DFT results

| Formula | Symmetry | System | Functional | Remark | Result | experiment |
|---|---|---|---|---|---|---|
| MnLiKO2 | No. 12 | - | r²SCAN with spin–orbit coupling | - | orbital contribution to the Mn magnetic moment with spins oriented along [1 0.09 0.58] 0.002 μB; orbital contribution to the Mn magnetic moment with spins oriented along [−0.01 1 0.05] 0.001 μB | - |
| TcNaH2Cl8 | No. 12 | - | DFT (r2SCAN) | - | Curie temperature 79 K; magnon bandwidth W 92 meV; spin-wave exchange stiffness D 71 meV Å²; exchange stiffness 0.21 pJ/m | - |
| In5Ir2Ti4 | No. 10 | - | DFT (r2SCAN) | - | 46 component of the elastic stiffness tensor in Voigt notation 2.4 GPa | - |
| Ta6C3N | No. 146 | - | DFT (r2SCAN) | - | first (lowest) plasmon energy 19.96 eV; energy width ΔE of the hyperbolic window 0.00 eV | - |
| AlGaAg2O4 | No. 164 | - | DFT (r2SCAN) | - | equilibrium volume at room temperature 11.62 Å³ per atom; ρ(300 K) 6.72 g/cm3; static-lattice bulk modulus 164 GPa; 0 K bulk modulus 159 GPa; 300 K bulk modulus 157 GPa; Cp at room temperature 155.2 J/(mol K) | - |
| Li4ZrIrO6 | C2 | - | DFT (r2SCAN) | - | absolute local spin moment on Ir including SOC 0.05 μB | - |
| CaSrNF | No. 160 | F vacancy defect, Δμ at the growth limit of lowest defect ΔHf | r²SCAN with HSE06 band edges | - | E_form at the VBM (q = 0) 0.30 eV | - |
| Ti5Zr | No. 65 | - | DFT (r2SCAN) | - | mean Bader effective charge QB of Zr -0.31 e; mean Bader effective charge QB of Ti 0.13 e | - |
| Mn2CaO4 | No. 57 | - | DFT (r2SCAN) | - | ⟨μ_spin(Mn)⟩ including induced moments 3.93 μB | - |
| rhombohedral Bi2Se3 | - | - | r²SCAN with spin–orbit coupling | The undoped crystal's own electrons and holes change the coefficient by 10 μV/K or more up to 10¹⁸ per cm³ at 300 K, up to 10¹⁹ at 600 K and up to 10²⁰ at 900 K, and the second set's often at heavier doping and lower temperature too. Those values, of which some even have their sign reversed, hang on the gap, and on giving electrons and holes the same relaxation time. r2SCAN usually makes a gap too narrow. HSE06 gives these bands a gap of 0.09 eV | Seebeck tensor component Saa at 600 K without doping -56 μV/K; Seebeck tensor component Saa at 900 K without doping -47 μV/K; intrinsic Seebeck coefficient along the c axis at room temperature 17 μV/K; intrinsic Seebeck coefficient along the c axis at 600 K 138 μV/K | - |
| AlSr3 | No. 63 | - | DFT (r2SCAN) | - | electric field gradient (EFG) Vzz at aluminum nuclei 2.08 ×10²¹ V/m²; Al-site field-gradient asymmetry parameter 0.72; absolute value of the nuclear quadrupole coupling constant of aluminum 7.37 MHz; highest Al NQR frequency 2.04 MHz | - |
| SnNiAgS4 | No. 74 | - | r²SCAN with spin–orbit coupling | - | anisotropy constant K 0.043 MJ/m³; magnetic anisotropy ΔE 0.037 meV per magnetic atom | - |
| NbRu5Si4 | P4/mmm | - | DFT (r2SCAN) | - | first (lowest) plasmon energy 23.92 eV; energy width ΔE of the hyperbolic window 0.00 eV | - |
| Mn2SrAsN2 | No. 2 | - | DFT (r2SCAN) | - | net spin moment 0.00 Bohr magnetons per atom | - |
| Si-I | - | Cd substitutional | DD-RSH-CAM | - | (+1/0) defect level above the top of the valence band 0.28 eV; (+1/0) defect level below the bottom of the conduction band 0.80 eV; (0/-1) defect level above the top of the valence band 0.59 eV; (0/-1) defect level below the bottom of the conduction band 0.50 eV; (-1/-2) defect level above the top of the valence band 1.07 eV; (-1/-2) defect level below the bottom of the conduction band 0.01 eV | Si (Fd-3m): defect level above the valence band 0.55 eV (for Cd, acceptor), defect level below the conduction band 0.45 eV (for Cd, acceptor), defect level above the valence band 0.55 eV (for Cd, double acceptor, singly charged level), defect level below the conduction band 0.45 eV (for Cd, double acceptor, substitutional) |
| ZnRhBa2 | No. 194 | - | r²SCAN+rVV10 | - | enthalpy of formation -0.33 eV/atom | - |
| InIr2RhB | No. 123 | - | DFT (r2SCAN) | - | electric field gradient (EFG) Vzz at rhodium nuclei -0.24 ×10²¹ V/m²; electric field gradient (EFG) Vzz at iridium nuclei -18.2 ×10²¹ V/m²; Ir-site field-gradient asymmetry parameter 0.18; absolute value of the nuclear quadrupole coupling constant of iridium 358 MHz; highest Ir NQR frequency 180 MHz | - |
| TiPu3K4S8 | No. 166 | - | r²SCAN+rVV10 | - | volume magnetization μ0M 0.46 T | - |
| ZnMg2N2 | No. 139 | O-on-N substitution, chemical potential limit: equilibrium with host decomposition phases | r²SCAN with HSE06 band edges | further charges may be stable | defect formation energy with EF halfway between the VBM and CBM 0.56 eV | - |
| Ag2ZnSnS4 | I-4 | Mn on Sn's site, in the growth that favours it most | r²SCAN with HSE06 band edges | further charges may be stable | defect formation energy with EF halfway between the VBM and CBM 0.93 eV | - |
| Sb2Si3O9 | No. 176 | - | r²SCAN+rVV10 and r²SCAN | - | polaronic electron mass 4.5 m₀ | - |
| AuMgTlSe2 | No. 13 | 197Au Mössbauer spectrum | r²SCAN+rVV10 | - | quadrupole splitting (QS) at the Au site -5.28 mm/s; electric field gradient (EFG) Vzz at gold nuclei -48.7 ×10²¹ V/m²; Au-site field-gradient asymmetry parameter 0.36 | - |
| In2CuAsS2 | No. 119 | - | HSE06 with spin–orbit coupling | - | a-axis electrical conductivity per relaxation time σ/τ of the undoped material at 600 K 0.011 ×10¹⁸ per Ω m s; a-axis electrical conductivity per relaxation time σ/τ of the undoped material at 900 K 0.15 ×10¹⁸ per Ω m s; σcc/τ at zero doping and T = 600 K 0.012 ×10¹⁸ per Ω m s; σcc/τ at zero doping and T = 900 K 0.17 ×10¹⁸ per Ω m s | - |
| C4H8N10O2 | No. 2 | - | r²SCAN+rVV10 shifted to the HSE06 gap | - | Abbe value 11 | - |
| Sc3Au2Al3 | P-62m | - | DFT (r2SCAN) | - | electric field gradient (EFG) Vzz at gold nuclei 15.7 ×10²¹ V/m²; Au-site field-gradient asymmetry parameter 0.00 | - |
| NbCr2Sr3O9 | No. 164 | - | r²SCAN+U shifted to the HSE06 gap | - | computed absorption onset energy minus bandgap 0.04 eV; optical absorption edge at 10 μm⁻¹ (direct transitions only) 1.39 eV; maximum theoretical PV efficiency for a 0.5-micrometer-thick absorber (direct absorption only) 29.2 % | - |
| InAu2Sr | No. 194 | 197Au Mössbauer spectrum | DFT (r2SCAN) | - | quadrupole splitting (QS) at the Au site 1.66 mm/s; electric field gradient (EFG) Vzz at gold nuclei 15.6 ×10²¹ V/m²; Au-site field-gradient asymmetry parameter 0.00 | - |
| IrRh3Y2Si4 | No. 115 | 193Ir Mössbauer spectrum | DFT (r2SCAN) | - | quadrupole splitting (QS) at the Ir site 1.41 mm/s; electric field gradient (EFG) Vzz at iridium nuclei 9.12 ×10²¹ V/m²; Ir-site field-gradient asymmetry parameter 0.00 | - |
| TiTaAuC | R3m | - | DFT (r2SCAN) | - | electric field gradient (EFG) Vzz at gold nuclei -37.0 ×10²¹ V/m²; Au-site field-gradient asymmetry parameter 0.00; absolute value of the nuclear quadrupole coupling constant of gold 490 MHz; highest Au NQR frequency 245 MHz | - |
| TaLuO4 | No. 88 | W-on-Ta substitution | r²SCAN with HSE06 band edges | - | ZPL for capture of a valence-band hole (initial charge state 0) 4.09 eV; dFC (hole capture, initial charge state 0) 0.99 eV; ⟨ħω⟩ (h⁺ capture, initial q = 0) 81 meV; classical barrier for nonradiative hole capture in charge state 0 2.42 eV; peak emission energy Eem for hole capture at charge 0 (if radiative) 3.10 eV; spectral width of the emission at room temperature (h⁺ capture, initial q = 0) 0.70 eV | - |
| Ti2Mn2IrPtAl2 | P-4m2 | - | r²SCAN with spin–orbit coupling | - | anisotropy constant K 1.74 MJ/m³; magnetic anisotropy ΔE 1.2 meV per magnetic atom | - |
| HgCu2SiSe4 | No. 121 | - | HSE06 with spin–orbit coupling | - | electrical conductivity per relaxation time σ/τ of the undoped material at 600 K 0.00069 ×10¹⁸ per Ω m s; electrical conductivity per relaxation time σ/τ of the undoped material at 900 K 0.024 ×10¹⁸ per Ω m s | - |